[r2SCAN] BaSrSb2O6(01-15) surface (space group R3): surface energy σ = 0.36 J/m²